{"compound": "indium gallium zinc oxide (ZnInGaO₄)", "space_group": "R3m", "system": "germanium dopant on an indium site, ordered model, charge +1, no free-carrier scattering, 1e20 defects/cm³", "method": "HSE06 (partly with r2SCAN force constants) + T-matrix and Boltzmann transport", "remark": "the same calculation in r2SCAN missed its lab check on dopants that give free carriers; the defect's scattering is probably a little low; the real, disordered material conducts heat much less well", "average rate of phonon scattering by defects at 0.5 THz [ns⁻¹]": 0.0065, "average rate of phonon scattering by defects at 1 THz [ns⁻¹]": 0.096, "average rate of phonon scattering by defects at 1.5 THz [ns⁻¹]": 0.48, "average rate of phonon scattering by defects at 2 THz [ns⁻¹]": 1.3, "average rate of phonon scattering by defects at 3 THz [ns⁻¹]": 42, "average rate of phonon scattering by defects at 4 THz [ns⁻¹]": 53}